Simulation summary

Q: What does r2SCAN+rVV10 give for BaSrCdSbP [Cmc21, orthorhombic]?
A: The principal EFG component V_zz at the Ba site is 7.62 ×10²¹ V/m², the asymmetry parameter of the electric field gradient at Ba is 0.64, the Ba quadrupolar coupling constant C_Q (absolute value) is 43.5 MHz, the position of the highest-frequency peak in the barium NQR spectrum is 23.2 MHz, the principal EFG component V_zz at the Sr site is -2.09 ×10²¹ V/m² and the asymmetry parameter of the electric field gradient at Sr is 0.42.